Ge1 O8 Sn1 Ti2 in Pmmm was studied in MACE-MPA-0 (machine-learned potential) (remark: doubtful: the cell and its end members may not have kept one structure), where its mixing energy relative to GeTiO₄ and SnTiO₄ in the Pmmm structure equals 13.00 meV atom⁻¹.